We ran HSE06 on Ca3PBr3 in Pm-3m (-1.5% uniaxial strain along [001]) and found that its computed bandgap energy is 2.46 eV.
When In2Ga2BAs5 in I-4m2 (+4.5% uniaxial strain along [110]) is calculated with r²SCAN, the minimum optical phonon frequency ω_min at the Γ point (imaginary modes negative) is 45.61 cm-1.
We ran PET-MAD-S 1.6 (machine-learned potential) on Y3Hf2ZrP6 (yttrium hafnium zirconium phosphide) in C2/m and found that its isotropic shear modulus μ (Hill approximation) is 64.42 GPa, its E_VRH is 160.7 GPa, its highest Γ-point phonon frequency of the simulation cell is 330.9 cm-1, its YHfP2–YZrP2 mixing energy (R-3m endmembers as reference) is -0.932 meV per atom, its Poisson's ratio (Hill) is 0.248 and its longitudinal sound velocity vl (polycrystalline) is 5.584 km s⁻¹.
In the lab, unstrained CdGa2Se4 (I-4) shows a band gap of 2.43 eV (single crystal, photoelectric measurements). We ran RS-DDH on CdGa2Se4 in P-42m (on the lattice of CdGa2S4) and found that its computed bandgap energy is 2.36 eV.
We ran r²SCAN on the Ti-V-Ru compound TiV2Ru in F-43m and found that its V/N is 13.8 Å³ per atom.
When SrCaY2Au4Zn4 in C2/m (-2.4% biaxial strain in the (001) plane) is calculated with r²SCAN, the longest center-to-vertex distance in the Zn coordination polyhedron is 2.636 Å and the perpendicular strain ε⊥ along the (001) normal is 2.591 %.
When ScCu2NiB (scandium copper nickel boride) in P4/mmm (on the lattice of ScIr2NiB) is calculated with PBEsol, the total magnetic moment per atom is 0.00 μ_B/atom.
When NaCl-type hafnium carbide (+3% biaxial strain in the (111) plane) is calculated with PBEsol, the minimum optical phonon frequency ω_min at the Γ point (imaginary modes negative) is 388.1 cm-1.
When Be3CdZn3Se7 (beryllium cadmium zinc selenide) in R3m (on the lattice of Be3CdZn3S7) is calculated with HISS, the computed bandgap energy is 2.67 eV.
We ran SOGGA11 on vanadium digermanide in I4/mmm and found that its enthalpy of formation is -0.26 eV atom⁻¹.
When InGa3Al2N6 (indium gallium aluminum nitride) in Pmm2 is calculated with LDA, the enthalpy of formation is -0.98 eV atom⁻¹.
We ran r²SCAN on Ge4Si3C in Pm (-1.2% biaxial strain in the (100) plane) and found that its V/N is 18.3 Å³ per atom.
When Hf2HgI2Br2 in C2/m is calculated with r2SCAN+rVV10 (remark: doubtful: it includes the strain energy of another functional's geometry), the enthalpy of formation is -1.07 eV atom⁻¹.
We ran r²SCAN on BaSrPF in P4/nmm and found that its directionally averaged hole effective mass (harmonic mean) is 1.309 mₑ.
When the Nb-Pd compound Nb3Pd in Pm-3n is calculated with PET-OMAD-S (machine-learned potential), the isotropic shear modulus μ (Hill approximation) is 68.19 GPa, the E_VRH is 181.3 GPa, the single-crystal elastic constant C11 is 314.1 GPa, the single-crystal elastic constant C12 is 108.4 GPa, the single-crystal elastic constant C44 is 51.49 GPa and the highest Γ-point phonon frequency of the simulation cell is 239.1 cm-1.
When BaAg2SnS4 (barium silver tin sulfide) in I222 is calculated with PBEsol, the enthalpy of formation is -0.80 eV atom⁻¹.
When ordered Sc0.625Al0.375N in R-3m is calculated with PBEsol, the orientationally averaged refractive index in the long-wavelength limit is 3.011.
When sulvanite Cu3NbTe4 in P-43m is calculated with PET-MAD-S 1.6 (machine-learned potential), the Tr(κL)/3 at 300 K is 6.192 W/m-K and the average κL at 300 K (isotopically pure) is 6.324 W/m-K.
We ran PBEsol on ZnMoN2 (zinc molybdenum nitride) in P6_3mc (+2% biaxial strain in the (10-10) plane) and found that its V/N is 10.7 Å³ per atom.
When the Co-Fe compound Co2Fe7 in P-31m is calculated with PET-OMat-S (machine-learned potential) (remark: without LO-TO splitting), the maximum zone-center phonon frequency (no LO-TO splitting) is 244 cm-1.
We ran PET-OMat-S (machine-learned potential) on La2Zn3Cd in P-6m2 (remark: doubtful: the cell and its end members may not have kept one structure) and found that its LaCd2–LaZn2 mixing energy (P6/mmm endmembers as reference) is 16.38 meV per atom.
When Co2PdSn4 in R-3m is calculated with MACE-MPA-0 (machine-learned potential), the V/N is 19.4 Å³ per atom.
When Cs2CuAuBr6 in I4/mmm is calculated with MACE-MPA-0 (machine-learned potential), the V/N is 35.8 Å³ per atom.
We ran M06-SX on barium disilicide in P6/mmm and found that its density of states within about 0.2 eV of the Fermi energy is 0.416 states/eV per atom and its mean carrier speed at the Fermi energy is 9.066 10⁵ m/s.